Computed values

formula, system, functional, remark, result
α-cristobalite SiO2(101) with 4.9 single silanols per nm², "etch step (*O)3Si(CF3) + HF(g) → (*O)3SiF + CHF3(g) (HF replacing CF3), 1.63 nm² cell", HSE06-D3(BJ)//r2SCAN+rVV10 with a CCSD(T) cluster correction, not checked against measurements, ΔE_ads prior to reaction (< 0 when bound) -0.66 eV; ΔE_rxn with reactants and products at infinite separation -1.90 eV; reaction energy from separated reactants to adsorbed products -2.14 eV; desorption energy E_des of the volatile product 0.24 eV
"biaxially strained Cl-covered Si(001)-(2×1), ε = −3.0%", "reaction H2(g) + Cl* → H* + HCl(g) (exchange with a surface group; the two bonds swap partners) at a surface Si atom, A = 2.22 nm² per surface cell", r2SCAN+rVV10, not checked against measurements, "adsorption energy of the reactant before it reacts (negative values mean binding) -0.03 eV; energy of the separated products relative to the separated reactants 0.74 eV; reaction energy from separated reactants to adsorbed products, before desorption 0.58 eV; desorption energy E_des (gaseous product) 0.16 eV"
"Si0.5Ge0.5(100)-(2×1), with one H on each dimer atom", "etch step (*Si)2(*SiH)GeH + HF(g) → (*Si)(*SiH)GeHF + *SiH (HF breaking the Ge-Si back bond), at a site where one Ge atom starts bonded to H at 1.54, Si at 2.40, Si at 2.41, Si at 2.44 Å, 1.22 nm² cell", HSE06-D3(BJ)//r2SCAN+rVV10, not checked against measurements; one random arrangement of the alloy, ΔE_ads before reaction (negative if bound) -0.19 eV; reaction energy referenced to the separated reactants 0.44 eV
"β-Si3N4(10-10) (NH2: 4.5 nm⁻², NH: 4.5 nm⁻²)", "etch step (*N)3Si(OH) + H2O(g) → (*N)2Si(OH)2 + *NH (H2O breaking the Si-N back bond), simulation cell of 1.32 nm²", HSE06-D3(BJ)//r2SCAN+rVV10 with a ωB97M-V cluster correction, not checked against measurements, ΔE_ads prior to reaction (< 0 when bound) -0.60 eV